DFT results

Q: What does rev-vdW-DF2 give for the reaction CH3Cl* → CH3* + Cl* on Mo(111)?
A: The C-Cl separation at the saddle point for the dissociating bond is 2.04 Å, the ν_imag of the transition state (magnitude, slab frozen) is 267 cm⁻¹, the q_Bader(ads) at the TS is -0.31 e and the change in forward activation energy on including zero-point energy is -0.08 eV.